{"compound": "Fe3GeH", "space_group": "Pm-3m", "method": "PBE", "net spin moment [μB per atom]": 1.07}
{"compound": "CdMnWBr7", "space_group": "C2221", "method": "r²SCAN+U+rVV10", "net spin moment [μB per atom]": 0.00}
{"compound": "Ta2Ir7B", "space_group": "Cm", "method": "PBE", "net spin moment [μB per atom]": 0.00}
{"compound": "Mn3HgB", "space_group": "Pm-3m", "method": "r2SCAN", "net spin moment [μB per atom]": 2.00}
{"compound": "CsTlMnCl6", "space_group": "F-43m", "method": "r²SCAN+U", "net spin moment [μB per atom]": 0.00}
{"compound": "AgCr2Se3Br", "space_group": "R-3m", "method": "PBE", "net spin moment [μB per atom]": 0.86}
{"compound": "AlO(OH)", "space_group": "R3m", "method": "optB86b-vdW", "net spin moment [μB per atom]": 0.00}
{"compound": "Ta3CN", "space_group": "P63mc", "method": "r²SCAN+rVV10", "net spin moment [μB per atom]": 0.00}
{"compound": "RbTaSe3", "space_group": "Cmc21", "method": "r²SCAN+rVV10", "net spin moment [μB per atom]": 0.00}
{"compound": "Ba3Nb5O10", "space_group": "I4mm", "method": "r2SCAN", "net spin moment [μB per atom]": 0.00}
{"compound": "HfVF6", "space_group": "Fm-3m", "method": "PBE", "net spin moment [μB per atom]": 0.00}
{"compound": "Na4SiSe4", "space_group": "P-421c", "method": "PBE", "net spin moment [μB per atom]": 0.00}
{"compound": "VRe2O9", "space_group": "Cmc21", "method": "r²SCAN+U+rVV10", "net spin moment [μB per atom]": 0.00}
{"compound": "AgCr(SO4)2", "space_group": "C2/m", "method": "r²SCAN+U", "net spin moment [μB per atom]": 0.00}
{"compound": "K3Ba3CrAs4", "space_group": "P63mc", "method": "r2SCAN", "net spin moment [μB per atom]": 0.27}
{"compound": "AlCr2Ta3O12", "space_group": "I41md", "method": "r²SCAN+U", "net spin moment [μB per atom]": 0.00}